DFT results

At the DD-PBE0 on HSE06 geometries level, an Au atom occupying a Si lattice site (Au_Si) in β-Si3N4 (charge -2, spin 1/2, about C1 symmetry, nucleus: N with 3 Si at 1.72 to 1.75 Å, 4.65 Å from the atom with the most spin) shows a ¹⁴N Fermi contact hyperfine constant of 5.18 MHz, a nitrogen-14 anisotropic hyperfine parameter (A∥ − a)/2 of 1.15 MHz, an e²Qq/h (¹⁴N) of -2.29 MHz and a N↑ − N↓ in the atom's Voronoi cell of 0.021 electrons.
At the DD-PBE0 on HSE06 geometries level, the Mg–vacancy complex (Mg_Ga–V_Ga) in wurtzite GaN (charge -1, spin 3/2, about C1 symmetry, nucleus: N with 3 Ga at 1.93 to 1.94 Å, 3.6 Å from the atom with the most spin) shows a ¹⁴N Fermi contact hyperfine constant of 10.9 MHz, a nitrogen-14 anisotropic hyperfine parameter (A∥ − a)/2 of 12.1 MHz, an e²Qq/h (¹⁴N) of 3.79 MHz and a N↑ − N↓ in the atom's Voronoi cell of 0.793 electrons.